Computed values

Crystal, Symmetry, System, Functional, Remark, Result
otherwise clean Si(001)-2×1 with one P atom occupying the closest equivalent top site that is not bonded to the site, -, "reaction SiH2* → SiH* + H* (decomposition of an adsorbed fragment; the group's H moves to a surface Si atom that is bonded to its site) bridging neighbouring atoms of two dimers in one row (Si and Si), 2.36 nm² simulation cell", transition-state theory on RPBE//r²SCAN+rVV10, r2SCAN+rVV10 missed its lab check on barriers, lg(k/s⁻¹) at 400 °C 7.0; lg(k/s⁻¹) at 600 °C 8.4; lg(k/s⁻¹) at 800 °C 9.4; lg(k/s⁻¹) at 1000 °C 10.0
Zn at the Σ13 (320)[001] symmetric tilt grain boundary in fcc Cu, -, one solute atom per 0.69 nm², DFT-PBEsol, only its sign in r2SCAN was checked against measurements, "Rice-Wang change in cleavage work per impurity atom (negative when embrittling), impurity at its minimum-energy site on either cleaved surface -0.16 eV"
VO(OH)⁺ + OH⁻ channel in the electron-impact ion-pair dissociation of gas-phase VO(OH)2, -, -, ωB97M-V//ωB97X-D3(BJ), not checked against measurements, thermochemical threshold at 0 K 11.03 eV
single Mo adatom on 3% biaxially tensile-strained Ir(111), -, -, r²SCAN+rVV10, not checked against measurements; the program warned about an electronic state, adatom migration barrier for hopping in the most favourable direction 0.631 eV
a-Si3N4 slab terminated by NH2 (4.3 nm⁻²) and NH (4.3 nm⁻²), -, "tricarbonyl(trimethylenemethane)ruthenium adsorbed on a full inhibitor layer of trichloro(propyl)silane (bound by Si(nPr)Cl3 + H* → SiC3H7Cl2* + HCl; 2.6 per nm²), 1.16 nm² periodic slab model", transition-state theory on optB88-vdW//r²SCAN+rVV10, not checked against measurements; one patch of a glass that a learned potential made; the slab has a lower form; with estimated vibrations, "Arrhenius activation energy Ea,des for desorption of the intact molecule, T = 250 °C 0.72 eV; 150 °C rate constant for desorption as the intact molecule, as log10(k/s⁻¹) 9.0; 250 °C rate constant for desorption as the intact molecule, as log10(k/s⁻¹) 10.7; 350 °C rate constant for desorption as the intact molecule, as log10(k/s⁻¹) 11.8"
gaseous Ti(NMe2)2(OH), -, name: bis(dimethylamido)(hydroxo)titanium, binary-encounter-Bethe (BEB) theory on Hartree-Fock orbitals with an ωB97M-V threshold, not checked against measurements; Hartree-Fock's electronic state may differ from DFT's, maximum total electron-impact ionization cross section 21.0 Å²; electron ionization (EI) cross-section peak energy 78 eV
[CoF5(H2O)]2- in aqueous media, -, "octahedral coordination, spin singlet", ωB97M-V/SMD//B3LYP-D4 with no outer waters, a species may have a lower form, HOMO eigenvalue -10.483 eV; E_LUMO (possibly a diffuse state) 0.830 eV; continuum-model energy of solvation -965.7 kJ/mol; dipole moment in the center-of-mass frame 8.76 D
gas-phase NCO⁺ formation via e⁻ + SiCl3(NCO) → SiCl3 + NCO⁺ + 2e⁻, -, -, B2GP-PLYP-D3(BJ)//ωB97X-D3(BJ), not checked against measurements, thermochemical threshold at 0 K 16.87 eV
amorphous Ga2O3, -, "O atom (bonded to 3 Ga at 1.81 to 2.23 Å), defect-free, quenched sample 3", r²SCAN with semicore states, such values missed their lab check; a learned potential made the glass, ¹⁷O QCC (C_Q) 4.20 MHz
reaction Ni(CH2CHCH2)Cp(g) + 6 SiH2Cl2(g) → NiSi2(s) + CpH(g) + 4 SiHCl3(g) + CH3CHCH2(g) + 3 H2(g), -, -, r²SCAN+rVV10//rev-vdW-DF2, "this method missed its lab check, putting depositions too far uphill", "reaction energy from total electronic energies -2.58 eV; ΔrG at 200 °C, pi = 1 bar for every gas -3.44 eV; ΔrG at 300 °C, pi = 1 bar for every gas -3.62 eV; ΔrG at 400 °C, pi = 1 bar for every gas -3.80 eV"
cubic GaAs, "F-43m, no. 216", "shear displacement of 1/2[1-10] across the (111) slip plane, shuffle set, free-electron concentration of 10×10²⁰ cm⁻³", PBEsol on r²SCAN geometries, not checked against measurements, "γ_usf, relaxed parallel as well as perpendicular to the slip plane 740 mJ/m²"
the aqueous oxidation of the Ge-H bond of Ge(SiH3)(OH)2-H (a cluster model of SiGe) by H2O2, -, "3 further explicit waters, etchant at 1 mol/L, one-step oxidation", ωB97M-V/C-PCM//B3LYP-D4, "this method missed its lab check; the change with temperature is unreliable; B3LYP-D4 and ωB97M-V disagree, so the saddle may be misplaced; probably too high, as this functional overestimates saddles with a long O-O bond; ωB97M-V's barriers for Ge and SiGe are far above those from measured etch rates", log10 of the per-bond transition state theory rate in s⁻¹ at 80 °C in 1 M etchant -12.2
complex of PtHCl(CO)2 with Al(CH3)2Cl formed when PtCl2(CO)2 and AlH(CH3)2 exchange ligands in the gas phase, -, singlet state, r²SCAN-D4//ωB97X-D3(BJ), not checked against measurements, "enthalpy minus the summed enthalpies of the isolated reactants, all at 298 K -213.4 kJ/mol"
the gas-phase reaction W(NEt2)6 + NH3 → W(NH2)(NEt2)5 + HNEt2, -, -, transition-state theory on PBE0-D3(BJ), not checked against measurements; the barrier from the reactants' complex may be much higher, log10 of the pseudo-first-order rate constant in s⁻¹ at 100 Pa of co-reactant and 200 °C -30.3; log10 of the pseudo-first-order rate constant in s⁻¹ at 100 Pa of co-reactant and 300 °C -24.7; log10 of the pseudo-first-order rate constant in s⁻¹ at 100 Pa of co-reactant and 400 °C -20.7
alpha-Al2O3, "R-3c, no. 167", "O-site N (NO), charge 0, spin 1/2, about C2 symmetry, nucleus: N with 4 Al at 1.89 to 2.02 Å, part of the defect and with the most spin", PBEsol on HSE06 geometries, -, isotropic hyperfine parameter A_iso of ¹⁴N 15.7 MHz; ¹⁴N dipolar HFCC A_dip (A∥ = A_iso + 2A_dip) 34.7 MHz; ¹⁴N quadrupole coupling constant e²qQ/h 5.65 MHz; atomic spin population (Voronoi partitioning) 0.742 electrons
gas-phase dissociative electron attachment e⁻ + GeH2(iPr) → GeH2⁻ + iPr, -, -, PBE0-D3(BJ)//ωB97X-D3(BJ), not checked against measurements, thermochemical threshold at 0 K 0.73 eV
cubic Y2O3, "Ia-3, no. 206", O-site B (BO), DFT (r2SCAN), "may be far off, from a poor partition", boron Bader net charge at a total defect charge of -2 -1.96 e; boron Bader net charge at a total defect charge of -3 -2.30 e
α-YAl3, -, -, RPBE, not checked against measurements, square of the intraband plasma energy along the a axis 11.8 eV²; square of the intraband plasma energy along the c axis 30.1 eV²
Ta_5 cluster on 1L-WSe2, -, adsorbed without reacting with the surface, rev-vdW-DF2, the same calculation in r2SCAN+rVV10 missed its lab check; rests on an intact structure that is metastable against reacting with the surface; the flat form isn't level, energy of the heaped or upright form less the flat-lying form -2.06 eV
single Co adatom on free-standing pristine monolayer h-BN under 4% biaxial tensile strain, -, -, rev-vdW-DF2 on r²SCAN+rVV10 geometries, not checked against measurements; assumes that the spin changes freely, activation energy for penetration of the sheet from the site where it lands 3.39 eV
YAG (Al5Y3O12), "Ia-3d, no. 230", "Al-site Ta (TaAl), 16a site, CN = 6 (O), d_avg = 1.92 Å", DFT (r2SCAN), this charge state isn't settled, "nearest-neighbour Ta–O distance, charge state 0 2.04 Å; off-center displacement of Ta (charge state 0) 0.18 Å"
Hf(NEtMe)4 adsorbed on bare α-MoO3(010), -, "coverage 0.77 per nm², intact", r²SCAN+rVV10, "the gap nearly closes, so it's sensitive to the cell and method", net atoms-in-molecules (Bader) charge on the adsorbate 1.00 e; vacuum-level change caused by the adsorbate -2.23 eV; magnitude of the net Hirshfeld spin moment on the adsorbate 0.96 μ_B
[Zn(HO2)(H2O)5]⁺ = [Zn(HO2)(OH)(H2O)3] + H2O + H⁺ (aqueous), -, "ligand, in any protonation state: peroxide", LC-ωPBE-D3(BJ)/SMD//B3LYP-D4 with no outer waters and a literature proton hydration energy, the same calculation in ωB97M-V/SMD missed its lab check; the method's mean absolute error on like measurements is 4.1 log units, acidity constant pK_a at 25 °C 8.8
glassy Hf2Si2O5N2, -, "reaction Si-N + NH3 → Si-NH2 + H-N of one molecule with one Si-N bond, one representative scissile bond of 1.69 Å making angles of 120° and 151° at N, first shells: 2 O and 2 N around the attacked Si, 3 Si around the leaving N", r²SCAN+rVV10, a learned potential made the glass; other bonds change too, ZPE(pre-reaction complex) − ZPE(free molecule) − ZPE(empty glass) 0.11 eV